[r²SCAN+rVV10 on rescaled rev-vdW-DF2 geometries] inward diffusion of F at the Si-terminated hexagonal MoSi2(10-11) surface, the most weakly bound atom of an adsorbed layer of 5.6 F atoms/nm² (4 per cell), with the others left on the surface, from its most stable site on the surface to that up to 2.15 Å deep (remark: not checked against measurements; the saddle leads to a state with another adatom moved): ZPE-uncorrected overall barrier = 5.13 eV
[r²SCAN+rVV10] hydroxylated monoclinic HfO2(-111), with 2.3 terminal OH and 2.3 bridging OH per nm², reaction O-H* + O-Hf(NMe2)3* → (O)2Hf(NMe2)2* + HNMe2 (later ligand exchange; following O-H* + Hf(NMe2)4 → O-Hf(NMe2)3* + HNMe2; the grafted Hf is bonded to two O of the surface), 1.31 nm² cell (remark: this method missed its lab check on barriers; the path ends above the lowest product, and the step's own rise may be far lower): maximum uphill energy along the full pathway through desorption, from any state to any later one = 1.82 eV
[rev-vdW-DF2] outward diffusion of F at the Al-terminated Al3Ti(110) surface, 1.4 F atoms/nm², from its most stable site 2.15 to 5 Å deep to that up to 2.15 Å deep (remark: not checked against measurements): ZPE-uncorrected overall barrier = 0.02 eV, ΔZPE‡ = -0.02 eV, prefactor of the rate constant at 300 °C = 4.9e+12 s⁻¹
[rev-vdW-DF2] outward diffusion of N at the stepped Ru(10-15) surface, 1.0 N atoms/nm², from its most stable site up to 2.15 Å deep to that on the surface (remark: this method missed its lab check): ZPE-uncorrected overall barrier = 0.02 eV, ΔZPE‡ = -0.02 eV, prefactor of the rate constant at 300 °C = 6.4e+12 s⁻¹
[RPBE//r²SCAN+rVV10] hydrogen-terminated 4H-SiC (000-1) with bilayer-height steps, reaction H(g) + H* → H2(g) (abstraction by a radical) at a surface Si atom at a step's edge, 2.62 nm² slab cell (remark: r2SCAN+rVV10 missed its lab check on barriers; no saddle was found): maximum uphill energy along the full pathway through desorption, from any state to any later one = 0.00 eV
[r²SCAN+rVV10 on rescaled rev-vdW-DF2 geometries] outward B diffusion at Cu(100), 1.7 B atoms/nm², from the lowest-energy site at a depth of 2.15–4.3 Å to the lowest-energy site within 2.15 Å below the surface (remark: not checked against measurements; a whole plane shifted sideways, so it may depend on the slab's size): ZPE-uncorrected overall barrier = 0.66 eV
[r²SCAN+rVV10] (100)-oriented HfF4 surface, ligand transfer F* + SiCl2(CH3)2 → Cl* + SiFCl(CH3)2, which hands Cl to a top Hf atom (originally bonded to 6 F), lateral cell area of 1.52 nm² (remark: this method missed its lab check on barriers; a more strongly bound state lies off this path): effective activation energy E_a,eff (largest uphill climb from any state to a later one, desorption included) = 1.01 eV
[rev-vdW-DF2//r²SCAN+rVV10] α-cristobalite SiO2(101) surface with 4.9 single silanol groups/nm², reaction O-Pd(acac)* + N2H4 → O-Pd(NHNH2)* + Hacac (co-reactant's ligand exchange; following O-H* + Pd(acac)2 → O-Pd(acac)* + Hacac; the grafted Pd is bonded to one O and one OH of the surface), periodic cell with a 1.63 nm² cross section (remark: r2SCAN+rVV10 missed its lab check on barriers; a barrierless path may exist; the path ends above the lowest product, and the step's own rise may be far lower): maximum rise in energy from any state to a later one on the full reaction and desorption profile = 2.38 eV
[r²SCAN+rVV10] GaN(10-10) fully covered by NH2 on the top Ga sites and H on the top N sites, one per site, reaction N-H* + Ga(NMe2)3 → N-Ga(NMe2)2* + HNMe2 (first ligand exchange), 0.99 nm² slab cell (remark: this method missed its lab check on barriers; the path ends above the lowest product, and the step's own rise may be far lower): maximum uphill energy along the full pathway through desorption, from any state to any later one = 1.89 eV
[RPBE on rescaled rev-vdW-DF2 geometries] inward diffusion of F at the Co/Si-terminated CoSi(100) surface, the most weakly bound atom of an adsorbed layer of 5.1 F atoms/nm² (4 per cell), with the others left on the surface, from its most stable site on the surface to that up to 2.15 Å deep (remark: not checked against measurements; the saddle leads to a state with another adatom moved): ZPE-uncorrected overall barrier = 4.90 eV
[RPBE//r²SCAN+rVV10] (01-12)-oriented InF3 surface, ligand transfer F* + Si(CH3)3(NMe2) → NMe2* + SiF(CH3)3, which hands NMe2 to a top In atom (originally bonded to 6 F), lateral cell area of 1.17 nm² (remark: r2SCAN+rVV10 missed its lab check on barriers; a lower path may exist; includes a rearrangement after desorption): effective activation energy E_a,eff (largest uphill climb from any state to a later one, desorption included) = 1.35 eV
[r²SCAN+rVV10] F-terminated α-Al2O3(0001) (10.2 F/nm²), ligand transfer F* + Zn(C2H5)2 → C2H5* + ZnF(C2H5), which hands C2H5 to a top Al atom (originally bonded to 2 O and 2 F), lateral cell area of 1.37 nm² (remark: this method missed its lab check on barriers; a more strongly bound state lies off this path; the starting site has a lower form): effective activation energy E_a,eff (largest uphill climb from any state to a later one, desorption included) = 1.25 eV
[r²SCAN+rVV10 on rescaled rev-vdW-DF2 geometries] inward diffusion of F at the Al-terminated γ-TiAl(110) surface, indices of the four-atom cell, the most weakly bound atom of an adsorbed layer of 10.2 F atoms/nm² (7 per cell), with the others left on the surface, from its most stable site on the surface to that up to 2.15 Å deep (remark: not checked against measurements; the slab may have a lower magnetic state; a lower route may have been missed): ZPE-uncorrected overall barrier = 2.48 eV
[RPBE//r²SCAN+rVV10] H-covered Si(001)-2×1, reaction GeH3(g) + H* → GeH4(g) (abstraction by a radical) at a surface Ge atom next to Ge, 2.36 nm² cell (remark: r2SCAN+rVV10 missed its lab check on barriers; no saddle was found): maximum rise in energy from any state to a later one on the full reaction and desorption profile = 0.00 eV
[BEEF-vdW on rescaled rev-vdW-DF2 geometries] outward hopping of F at the Al termination of NiAl(100), initial state: most stable subsurface site down to 2.15 Å, final state: most stable surface site, 1.5 F atoms nm⁻² (remark: not checked against measurements): ZPE-uncorrected overall barrier = 0.54 eV
[rev-vdW-DF2//r²SCAN+rVV10] otherwise bare GaSb(110), reaction C2H5* → H* + C2H4(g) (β-hydride elimination; the group's β H atom goes to a surface Sb atom that is three or more bonds from its site) at two bonded surface atoms (Ga-C2H5 and bare Sb), 1.58 nm² slab cell (remark: not checked against measurements; the path ends above the lowest product, and the step's own rise may be far lower): maximum uphill energy along the full pathway through desorption, from any state to any later one = 1.94 eV
[rev-vdW-DF2] outward diffusion of N at the stepped Rh(211) surface, 1.4 N atoms/nm², from its most stable site 2.15 to 4.3 Å deep to that up to 2.15 Å deep (remark: this method missed its lab check): ZPE-uncorrected overall barrier = 1.21 eV, ΔZPE‡ = 0 eV, prefactor of the rate constant at 300 °C = 6.1e+12 s⁻¹
[r²SCAN+rVV10] hydroxylated monoclinic ZrO2(001), with 7.5 bridging OH per nm², reaction O-Zr(C5H5)(NMe2)2* + H2O → O-Zr(C5H5)(NMe2)(OH)* + HNMe2 (co-reactant's ligand exchange; following O-H* + ZrCp(NMe2)3 → O-Zr(C5H5)(NMe2)2* + HNMe2; the grafted Zr is bonded to two O and one OH of the surface), periodic cell with a 1.07 nm² cross section (remark: this method missed its lab check on barriers; a higher saddle may lie on the way; the barrier may be largely the molecule's release from another site; the path ends above the lowest product, and the step's own rise may be far lower): maximum rise in energy from any state to a later one on the full reaction and desorption profile = 0.86 eV
[rev-vdW-DF2] outward F diffusion at Nb(110), 1.6 F atoms/nm², from the lowest-energy site at a depth of 2.15–4.3 Å to the lowest-energy site within 2.15 Å below the surface (remark: not checked against measurements): ZPE-uncorrected overall barrier = 0.85 eV, ΔZPE‡ = -0.01 eV, prefactor of the rate constant at 300 °C = 4.8e+12 s⁻¹
[RPBE on rescaled rev-vdW-DF2 geometries] outward S diffusion at Pd(111), 1.7 S atoms/nm², from the lowest-energy site at a depth of 2.15–4.3 Å to the lowest-energy site within 2.15 Å below the surface (remark: not checked against measurements; the saddle leads to a state with a displaced host atom): ZPE-uncorrected overall barrier = 0.63 eV
[RPBE on rescaled rev-vdW-DF2 geometries] out-diffusion of H at the ε-TaN(10-11) surface terminated by N, 9.5 hydrogen adatoms per square nanometer (8 per cell), all left on the surface but the most weakly bound, which reaches its best buried site no deeper than 2.15 Å from its best site 2.15 to 4.3 Å down (remark: not checked against measurements): ZPE-uncorrected overall barrier = 2.05 eV
[rev-vdW-DF2//r²SCAN+rVV10] otherwise H-covered Ge(001)-2×1, reaction GeCl3* + H* → GeCl2* + HCl(g) (elimination from an adsorbed fragment; the group's Cl leaves with the other site's H) at neighbouring atoms of two dimers in one row (Ge-GeCl3 and Ge-H), 2.56 nm² cell (remark: not checked against measurements; the path ends above the lowest product, and the step's own rise may be far lower; the path's product lies well above the lowest): maximum uphill energy along the full pathway through desorption, from any state to any later one = 1.91 eV
[HSE06-D3(BJ)//r²SCAN+rVV10] slab of Si(110) whose top-layer atoms are each capped with one H, etch step (*Si)(*SiH)2SiH + F2(g) → (*Si)(*SiH)2SiF + HF(g) (F2 replacing H), periodic slab with a lateral area of 1.25 nm² (remark: r2SCAN+rVV10 missed its lab check on barriers; a lower path may exist; for an etchant aimed at that atom, though a free one may go elsewhere; no saddle was found; the molecule's second half may instead land elsewhere or escape): largest forward energy span between any two states of the reaction profile, including desorption = 0.10 eV
[r²SCAN+rVV10] (0001) surface of β-Si3N4 covered by 6.0 NH2 and 6.0 NH per nm², reaction N-H* + HfI4 → N-HfI3* + HI (first ligand exchange), 1.50 nm² slab cell (remark: this method missed its lab check on barriers; a lower path may exist; the path ends above the lowest product, and the step's own rise may be far lower): maximum uphill energy along the full pathway through desorption, from any state to any later one = 1.03 eV